DFT results

Crystal & Symmetry & Functional & Result \\
\hline
CrLuO$_{4}$ & I4$_{1}$22 & r2SCAN+U & nearest neighbours (Cr–O) 1.69 Å; nearest neighbours (Lu–O) 2.25 Å \\
L12 TiCo3 & Pm-3m & r²SCAN & nearest neighbours (Ti–Co) 2.54 Å \\
PTeO$_{5}$ & Pnma & r²SCAN & nearest neighbours (P–O) 1.53 Å; nearest neighbours (Te–O) 1.95 Å \\
SnZnCuO$_{4}$ & Imma & r²SCAN & nearest neighbours (Zn–O) 1.98 Å; nearest neighbours (Cu–O) 1.99 Å; nearest neighbours (Sn–O) 2.06 Å \\
demicheleite-(Br) (bismuth thiobromide) & Pnma & r2SCAN+rVV10 & nearest neighbours (Bi–S) 2.61 Å; nearest neighbours (Bi–Br) 3.03 Å \\
PtSr$_{2}$N$_{2}$ & I4/mmm & r²SCAN & nearest neighbours (Pt–N) 1.91 Å; nearest neighbours (Sr–N) 2.59 Å \\
BiMn$_{2}$O$_{6}$P & Pnma & r2SCAN+U & nearest neighbours (P–O) 1.53 Å; nearest neighbours (Mn–O) 2.08 Å; nearest neighbours (Bi–O) 2.19 Å \\
InAgGeTe$_{4}$ & I$\bar{4}$ & r2SCAN+rVV10 & nearest neighbours (Ge–Te) 2.61 Å; nearest neighbours (Ag–Te) 2.80 Å; nearest neighbours (In–Te) 2.82 Å \\
YKSiS$_{4}$ & P2$_{1}$ & r²SCAN & nearest neighbours (Si–S) 2.10 Å; nearest neighbours (Y–S) 2.77 Å; nearest neighbours (K–S) 3.22 Å \\
Ga$_{4}$Ca$_{3}$O$_{9}$ & Cmm2 & r²SCAN & nearest neighbours (Ga–O) 1.78 Å; nearest neighbours (Ca–O) 2.25 Å \\
CuBiF$_{6}$ & R$\bar{3}$ & r²SCAN & nearest neighbours (Cu–F) 1.89 Å; nearest neighbours (Bi–F) 2.25 Å \\
WScSr$_{2}$O$_{6}$ & R$\bar{3}$ & r2SCAN+U & nearest neighbours (W–O) 1.97 Å; nearest neighbours (Sc–O) 2.09 Å; nearest neighbours (Sr–O) 2.56 Å \\
In$_{2}$Se$_{2}$S & I4$_{1}$md & r2SCAN+rVV10 & nearest neighbours (In–S) 2.41 Å; nearest neighbours (In–Se) 2.60 Å \\
AuLaBaTe$_{3}$ & Cmcm & r2SCAN+rVV10 & nearest neighbours (Au–Te) 2.78 Å; nearest neighbours (La–Te) 3.18 Å; nearest neighbours (Ba–Te) 3.47 Å \\
tetragonal Ba2YCu3O6 & P4/mmm & r²SCAN & nearest neighbours (Cu–O) 1.80 Å; nearest neighbours (Y–O) 2.40 Å; nearest neighbours (Ba–O) 2.77 Å \\
silver indium ditelluride & P$\bar{4}$m2 & r2SCAN+rVV10 & nearest neighbours (Ag–Te) 2.76 Å; nearest neighbours (In–Te) 2.82 Å \\